* RuSi (space group Pm-3m), in compression along [110], other stresses relaxed: PBEsol (remark: not checked against measurements; in r2SCAN an instability sets in before the peak) ideal strength in compression (first peak of true stress vs. strain) 41.3 GPa, compressive ε$_{eng}$ at σ$_{peak}$ 12.9 %
* CoAl (space group Pm-3m), in compression along [110], other stresses relaxed: r2SCAN (remark: not checked against measurements; run without spin, though a magnetic state lies lower at the highest stress) ideal strength in compression (first peak of true stress vs. strain) 33.3 GPa, compressive ε$_{eng}$ at σ$_{peak}$ 12 %, normalised ideal strength σ$_{id}$/E 0.094
* ZrN (space group Fm-3m), in compression along [111], other stresses relaxed: RPBE (remark: not checked against measurements) ideal strength in compression (first peak of true stress vs. strain) 52.1 GPa, compressive ε$_{eng}$ at σ$_{peak}$ 20 %
* TaAl$_3$ (space group I4/mmm), D0₂₂, [001] uniaxial compression, all other stress components zero: r2SCAN (remark: not checked against measurements) ideal strength in compression (first peak of true stress vs. strain) 35.6 GPa, compressive ε$_{eng}$ at σ$_{peak}$ 14 %, normalised ideal strength σ$_{id}$/E 0.125
* BAs (space group F-43m), compressed along the [111] axis, cell otherwise free to relax: r2SCAN (remark: not checked against measurements) ideal strength in compression (first peak of true stress vs. strain) 93.4 GPa, compressive ε$_{eng}$ at σ$_{peak}$ 23.1 %, normalised ideal strength σ$_{id}$/E 0.273